DFT (r2SCAN) run on orthorhombic Cu2K3O4 [#63] finished: cv at 298 K = 0.611 J g⁻¹ K⁻¹
DFT (r2SCAN) run on orthorhombic AuInPdPt [#47] finished: intraband plasma frequency Ωp = 3.8 eV, square root of the mean-square Fermi velocity = 0.79 ×10⁶ m/s, logarithmic moment ωln of the Eliashberg function = 10 meV, ħω̄_2 = 12 meV, λ⟨ω²⟩ = 20 meV², λ-weighted median phonon energy = 11 meV
DFT (r2SCAN) run on hexagonal LaN3Zn3 [#194] finished: phonon free energy at 50 K = 50 meV atom⁻¹, phonon free energy at 100 K = 47 meV atom⁻¹, phonon free energy at 200 K = 34 meV atom⁻¹, phonon free energy at 298 K = 12 meV atom⁻¹, phonon free energy at 600 K = -96 meV atom⁻¹, phonon free energy at 1000 K = -295 meV atom⁻¹
DFT (r2SCAN) run on tetragonal BaO5PdTb2 [#127] finished: average Ba vibrational frequency ωav = 100 cm-1, average Tb vibrational frequency ωav = 139 cm-1, average Pd vibrational frequency ωav = 215 cm-1, average O vibrational frequency ωav = 384 cm-1
r2SCAN+U run on tetragonal Ba2CoNbO6 [#139], for T = 600 K finished: phonon frequency at which cumulative κ_lat reaches 50% of the total = 89 cm-1, phonon frequency at which cumulative κ_lat reaches 90% of the total = 276 cm-1
r2SCAN+U run on monoclinic Cs2F6NaTi [#12] (remark: has imaginary modes; without LO-TO splitting) finished: highest-frequency Γ mode without LO–TO splitting = 538 cm-1
DFT (r2SCAN) run on L12 MnZn3 finished: mean linear CTE at 300 K = 19.8 ×10⁻⁶ K⁻¹, coefficient of thermal expansion at 300 K in the full quasiharmonic approximation = 22.0 ×10⁻⁶ K⁻¹, electronic part of the thermal expansion = 0.1 ×10⁻⁶ K⁻¹, mode-averaged Grüneisen parameter ⟨γ⟩ at T = 300 K = 1.92, thermal pressure slope αV·KT at 300 K = 5.5 MPa/K, volumetric expansion from zero-point vibrations relative to the static lattice = 0.68 % of volume
HSE06+SOC run on rhombohedral Ge4SeTe3 [#160], electron carriers finished: Seebeck coefficient at 600 K and a carrier concentration of 1e+18 cm⁻³ = -95 μV K⁻¹, Seebeck coefficient at 600 K and a carrier concentration of 1e+19 cm⁻³ = -277 μV K⁻¹, Seebeck coefficient at 600 K and a carrier concentration of 1e+20 cm⁻³ = -115 μV K⁻¹, Seebeck coefficient at 600 K and a carrier concentration of 1e+21 cm⁻³ = -86 μV K⁻¹